DFT results

| Compound | Space group | Theory | Volume [Å³ per atom] |
|---|---|---|---|
| LiBaP | P4/nmm | DFT-PBEsol | 23.6 |